When C6H5ClN6 (#7) is calculated with r²SCAN+rVV10, the b-axis hole effective mass is 1.2 m0 and the m_h* (∥ a) is 1.4 m0.

When Cu2PuO2(PO4)2 (C2/m) is calculated with DFT (r2SCAN), the hole effective mass along c is 2.6 m0 and the b-axis hole effective mass is 3.2 m0.

When C12H12Cl2N2O3 (#2) is calculated with r²SCAN+rVV10, the m_h* (9° from c) is 2.6 m0 and the effective hole mass at 20 degrees from the direction perpendicular to the a–c plane is 14 m0.

When the lithium magnesium tin arsenide Li3Mg5SnAs3 (#160) is calculated with DFT (r2SCAN), the m_h (∥ ab) is 0.31 m0.

We ran DFT (r2SCAN) on TaON (I41md) and found that its m_h (∥ ab) is 0.49 m0 and its hole effective mass along c is 1.2 m0.

When RbCOF3 (rubidium trifluoromethanolate) (#14) is calculated with DFT (r2SCAN), the b-axis hole effective mass is 35 m0 and the effective hole mass m_h along the reciprocal axis a* is 45 m0.

We ran r²SCAN+rVV10 on the potassium copper bromide KCuBr2 (#63) and found that its hole effective mass along c is 1.1 m0, its m_h* (∥ a) is 4.5 m0 and its b-axis hole effective mass is 11 m0.

We ran r²SCAN+rVV10 on AgBi2O3F (P21/m) and found that its effective mass of holes along c* is 0.59 m0, its b-axis hole effective mass is 1.8 m0 and its m_h* (∥ a) is 3.8 m0.

When Ga2SrGeO6 (#15) is calculated with DFT (r2SCAN), the hole effective mass at 9 degrees from the crystallographic a direction is 2.1 m0, the b-axis hole effective mass is 5.7 m0 and the hole effective mass at 9° from the normal to the ab plane is 6.2 m0.

We ran r²SCAN+U on Co2Ti3Sb(PO4)6 (P1) and found that its effective mass of holes at 13° to the b-axis is 49 m0.

When the calcium silver iridium oxide Ca2AgIrO6 (#1) is calculated with DFT (r2SCAN), the effective mass of holes at 8° to the b-axis is 1.4 m0, the hole effective mass at 17 degrees from the crystallographic a direction is 5.2 m0 and the hole effective mass at 16° from the normal to the ab plane is 7.3 m0.

When C6H8CoO4 (#15) is calculated with r²SCAN+rVV10, the hole effective mass along c is 1.9 m0.

When Hg2Sb3Br (#15) is calculated with r²SCAN+rVV10, the hole effective mass at 10 degrees from the crystallographic a direction is 0.16 m0, the b-axis hole effective mass is 0.40 m0 and the hole effective mass at 10° from the normal to the ab plane is 2.1 m0.

When AuUP2O8 (#12) is calculated with r²SCAN+U, the b-axis hole effective mass is 15 m0 and the m_h* at 13° from [101] is 38 m0.

When Na2GeTeS4 (I-4) is calculated with DFT (r2SCAN), the m_h (∥ ab) is 3.3 m0 and the hole effective mass along c is 6.9 m0.

We ran DFT (r2SCAN) on the rubidium potassium hydride Rb3K5H8 (#166) and found that its m_h (∥ ab) is 1.9 m0 and its hole effective mass along c is 1.8 m0.

When Cs2NH5 (#8) is calculated with DFT (r2SCAN), the m_h* at 4° from [101] is 0.83 m0, the m_h* at 25° from [10−1] is 2.4 m0 and the b-axis hole effective mass is 3.3 m0.

We ran r²SCAN+U on the iron aluminum oxide FeAlO3 (#148) and found that its m_h (∥ ab) is 3.3 m0 and its hole effective mass along c is 41 m0.

When C11H15NO (P-1) is calculated with r²SCAN+rVV10, the m_h* at 5° from [101] is 5.4 m0, the hole effective mass at 32° from the a* axis is 11 m0 and the effective hole mass at 7 degrees from the direction perpendicular to the a–c plane is 28 m0.

When α-Tl2Te2O5 is calculated with r²SCAN+rVV10, the hole effective mass at 8° from the a* axis is 1.3 m0, the m_h* (8° from c) is 2.0 m0 and the b-axis hole effective mass is 5.0 m0.

When the rubidium uranium technetium oxide Rb2U3TcO12 (#166) is calculated with DFT (r2SCAN), the m_h (∥ ab) is 2.1 m0 and the hole effective mass along c is 2.0 m0.

We ran r²SCAN+rVV10 on HgH4TeO6 (#33) and found that its b-axis hole effective mass is 2.9 m0, its hole effective mass along c is 6.7 m0 and its m_h* (∥ a) is 17 m0.

When the rubidium chromium rhodium oxide RbCr2RhO8 (#12) is calculated with DFT (r2SCAN), the b-axis hole effective mass is 0.91 m0 and the m_h* (2° from c) is 32 m0.

When LaAg3(CN)6·3H2O (P63/mcm) is calculated with r²SCAN+rVV10, the m_h (∥ ab) is 1.4 m0 and the hole effective mass along c is 12 m0.